SrAl2ZrO6 (#123) was studied in AM05, where its hole mass (harmonic mean over directions) equals 0.783 m_e.
CdSc2SnO6 (#146) was studied in MS-B86bl, where its hole mass (harmonic mean over directions) equals 1.740 m_e.
Within PBEsol, HfTi3O8 (C222) (remark: doubtful) is found to have a hole mass (harmonic mean over directions) of 2.441 m_e.
SrMgO4 (#5) (biaxial ε∥ = +0.5%, (100) plane) was studied in r2SCAN, where its hole mass (harmonic mean over directions) equals 1.820 m_e, its median energy of the optical transitions equals 10.12 eV, its energy relative to the unstrained cell equals 0.240 meV/atom and its mean in-plane stress, positive in tension equals 0.975 GPa.
Within r2SCAN, MgLaLuO4 (#39) (remark: doubtful) is found to have a hole mass (harmonic mean over directions) of 1.855 m_e.
ZnHfN2 (I41/amd) was studied in TM, where its hole mass (harmonic mean over directions) equals 0.571 m_e.
Within TASK, Sn2SeTe (Pmn21) (+2.4% uniaxial strain along [100], other dimensions held) is found to have a hole mass (harmonic mean over directions) of 0.234 m_e.
AgAuZnSiS4 (#82) (biaxial ε∥ = +2%, (001) plane) was studied in HSE06 (remark: doubtful), where its hole mass (harmonic mean over directions) equals 1.035 m_e.
BaSr2Ti3O9 (#164) (biaxial ε∥ = +1.6%, (0001) plane) was studied in PBEsol, where its hole mass (harmonic mean over directions) equals 1.195 m_e, its energy relative to the unstrained cell equals 6.757 meV/atom and its mean in-plane stress, positive in tension equals 5.777 GPa.
ordered HfS1.5Se0.5 (#8) was studied in vdW-DF-C09 (remark: doubtful: it relaxed to a cell whose proportions differ from the given one's by over 8%), where its hole mass (harmonic mean over directions) equals 0.389 m_e.
YTaS4 (P2/m) was studied in r²SCAN+D3(BJ), where its hole mass (harmonic mean over directions) equals 0.664 m_e, its shear modulus (Hill average) equals 25.65 GPa, its Young's modulus (Hill average) equals 62.32 GPa and its Poisson's ratio (Hill average) equals 0.215.
Within PBEsol, Sr2SnMg2Se5 (#107) is found to have a hole mass (harmonic mean over directions) of 0.169 m_e.
double perovskite Cs2NaYbCl6 (biaxial ε∥ = -2.4%, (001) plane) was studied in r2SCAN (remark: doubtful), where its hole mass (harmonic mean over directions) equals 1.629 m_e.
Within LAK, ordered Cd0.25Mg0.75S0.75Se0.25 (#38) is found to have a hole mass (harmonic mean over directions) of 0.602 m_e.
Na2MgC2O6 (R-3) was studied in rSCAN (remark: doubtful), where its hole mass (harmonic mean over directions) equals 6.428 m_e.
Na2CdSnSe4 (#82) was studied in LDA, where its hole mass (harmonic mean over directions) equals 0.449 m_e.
Ba2BiTaO6 (R-3) (+3.6% shear strain between [1-100] and [0001]) was studied in HSE06 (remark: doubtful), where its hole mass (harmonic mean over directions) equals 0.398 m_e.
Sn2HfGe3Se12 (#1) was studied in PBEsol (remark: doubtful), where its hole mass (harmonic mean over directions) equals 0.547 m_e.
ordered In0.125Ga0.875Se0.875S0.125 (#156) (1.5 GPa) was studied in rev-vdW-DF2, where its hole mass (harmonic mean over directions) equals 0.181 m_e.
lutetium disilicate (#12) (+3.38% shear deformation between [001] and [010]) was studied in PBEsol, where its hole mass (harmonic mean over directions) equals 2.661 m_e, its energy relative to the unstrained cell equals 3.277 meV/atom and its shear stress equals 2.486 GPa.
Within TASK, BeMg3S2Se2 (R3m) (-0.75% biaxial strain in the (10-10) plane) is found to have a hole mass (harmonic mean over directions) of 0.744 m_e.
Within LDA, moissanite-6H (carborundum) (+5.4% shear deformation between [11-20] and [1-100]) is found to have a hole mass (harmonic mean over directions) of 0.666 m_e. In experiments on unstrained SiC (6H, P63mc), the hole mass is 1 m_e.
oxalonitrile (#61) (0.5 GPa) was studied in LDA (remark: doubtful: the cell may not be fully relaxed), where its hole mass (harmonic mean over directions) equals 3.323 m_e.
Within PBEsol, MgGeO3 (R3) (-3.6% biaxial strain in the (0001) plane, other dimensions held) (remark: doubtful) is found to have a hole mass (harmonic mean over directions) of 2.089 m_e.
HfNb2WO10 (#75) (10 GPa) was studied in MS-PBEl (remark: doubtful), where its hole mass (harmonic mean over directions) equals 0.563 m_e.
Within PBEsol, ordered Mg0.125Zn0.875S (#121) is found to have a hole mass (harmonic mean over directions) of 0.390 m_e.
Within rMGGAC, Ge2N2O (#36) (+3.38% shear deformation between [100] and [010]) (remark: doubtful) is found to have a hole mass (harmonic mean over directions) of 1.533 m_e.
ordered Cu2CdSi0.5Ge0.5S4 (#38) was studied in PBEsol, where its hole mass (harmonic mean over directions) equals 0.370 m_e.
Within SOGGA, C4H5N3O5 (#2) (biaxial ε∥ = -1.2%, (001) plane) (remark: doubtful) is found to have a hole mass (harmonic mean over directions) of 3.705 m_e.
ordered Hf0.5Ti0.5MoO5 (#2) (uniaxial strain ∥ [001]: +2.4%) was studied in HSE06 (remark: doubtful), where its hole mass (harmonic mean over directions) equals 5.663 m_e.
Within r2SCAN, Cs3NbO4 (#121) is found to have a hole mass (harmonic mean over directions) of 2.704 m_e, a shear modulus (Hill average) of 5.86 GPa, a Young's modulus (Hill average) of 16.45 GPa, an elastic constant C11 of 37.70 GPa and an elastic constant C12 of 22.42 GPa.
Ba2HfSe4 (#139) was studied in PBEsol (remark: doubtful), where its hole mass (harmonic mean over directions) equals 0.695 m_e.